Simulation summary

Task: estimate the r2SCAN result for an O atom (of a hydroxyl; neighbours In at 2.15 Å (which has 6 O), In at 2.25 Å (6 O), In at 2.51 Å (6 O); H at 0.991 Å; 0.99 Å from the defect) at interstitial H (charge +1; as a hydroxyl; nearest metals In at 2.5 Å, In at 2.7 Å, Ga at 2.7 Å, Ga at 2.9 Å and In at 3.1 Å) in amorphous form of InGaZnO4 (remark: such values missed their lab check; a learned potential made the glass).
Answer: C_Q(¹⁷O) -4.72 MHz and quadrupole asymmetry parameter η 0.56